DFT results

When Co1 Ni1 Zn1 Zr1 in I-4m2 is calculated with r²SCAN, the computed band gap Eg is 0.00 eV. We ran GW (G0W0 from r2SCAN) on Bi3SbO2S4 in Cm and found that its computed band gap Eg is 1.96 eV. When a sheet of ThBrCl in P21/m (2 layers) is calculated with TASK, the computed band gap Eg is 0.00 eV. We ran r²SCAN on the (101) surface of Mg2Pt4Pd2B in I4/mmm (13.9 Å film) and found that its computed band gap Eg is 0.00 eV. We ran HSEsol on the (110) face of Co1 Hf1 Mo1 Ti1 in F-43m (8.8 Å film) and found that its computed band gap Eg is 0.00 eV. When the (10-11) face of Ni2 Pd1 Sn4 in R-3m (10.6 Å film) is calculated with HSE, the computed band gap Eg is 0.00 eV. We ran r2SCAN+rVV10 on the (010) face of Ir1 P1 Zr2 in P21/m (5.7 Å film) and found that its computed band gap Eg is 0.00 eV. When the (11-20) face of Co1 Cu1 P2 Sr2 in P-6m2 (5.9 Å film) is calculated with HSE12s, the computed band gap Eg is 0.83 eV. We ran GGA-PBEsol on the (110) face of Ge2 Nb1 Si4 W2 in I4mm (6.9 Å film) and found that its computed band gap Eg is 0.00 eV. We ran mTASK on the (001) face of Co1 P1 Te1 in P213 (5.8 Å film) and found that its computed band gap Eg is 0.45 eV. We ran HISS on the (11-20) face of O1 Sc2 Zr1 in P63/mmc (4.7 Å film) and found that its computed band gap Eg is 0.00 eV. When the (100) surface of TiIrCoGe in I-4m2 (5.8 Å film) is calculated with HISS, the computed band gap Eg is 0.00 eV. We ran HSE on In2 Pd1 in Fddd and found that its computed band gap Eg is 0.00 eV. When the (11-20) surface of HfTeH2 in R3m (8.9 Å film) is calculated with sX-LDA, the computed band gap Eg is 1.14 eV. When Mo2 Ti3 in R-3m is calculated with N12, the computed band gap Eg is 0.00 eV. When As2 Hf6 V1 in P-62m is calculated with r²SCAN, the computed band gap Eg is 0.00 eV. We ran HSE on a (111) film of WMo (about 7 Å thick) and found that its computed band gap Eg is 0.00 eV. We ran TASK on an ultrathin sheet of ordered ZrSe1.5Te0.5 in Cm (2 layers) and found that its computed band gap Eg is 0.52 eV. When a (010) film of TiSiO4 (about 9 Å thick (on the ordered crystal's own axes), with S for the outermost O) is calculated with HISS, the computed band gap Eg is 1.93 eV. When a (100) film of BaCoSi2 (about 10 Å thick (on the ordered crystal's own axes)) is calculated with HSE, the computed band gap Eg is 0.00 eV. We ran HSE on the (001) face of Co1 La1 Sr1 in Cmcm (5.9 Å film) and found that its computed band gap Eg is 0.00 eV. When the (001) surface of RbI3 in Pnma (14.7 Å film) is calculated with HSE, the computed band gap Eg is 2.91 eV. When the (110) face of tetragonal yttrium disilicide (13.8 Å film) is calculated with r²SCAN, the computed band gap Eg is 0.00 eV. When bulk YSi2 (phase not stated) is measured, the band gap is 0 eV (metallic, no gap). We ran HSE06+D3 on an ultrathin sheet of I1 Ta1 Te4 in P-1 (2 layers) and found that its computed band gap Eg is 0.90 eV. We ran GAM on the (11-20) face of As1 I6 Mn1 Tl1 in P312 (14.6 Å film) and found that its computed band gap Eg is 1.60 eV. We ran GGA-PBEsol on a slab cut parallel to the (010) plane of Ni1 Pt5 (about 12 Å thick, with Pd for the outermost Pt) and found that its computed band gap Eg is 0.00 eV. We ran r²SCAN on Cu1 Ga1 Y4 Zn2 in R-3m and found that its computed band gap Eg is 0.00 eV. We ran HSE on Br2 Cl1 Tl3 in P-3m1 and found that its computed band gap Eg is 3.06 eV. We ran sX-LDA on the (100) face of ordered Sr0.5Ca0.5Te2 in P4/nbm (13.7 Å film) and found that its computed band gap Eg is 1.10 eV. We ran HSE on the (100) surface of V8Ir in I4/mmm (8.9 Å film) and found that its computed band gap Eg is 0.00 eV. We ran GGA-PBEsol on the (0001) face of Ag7 Cu2 in R-3 (13.6 Å film) and found that its computed band gap Eg is 0.00 eV. When Hf1 Mo1 Nb1 O8 Ti1 in P2 is calculated with HSE, the computed band gap Eg is 1.20 eV.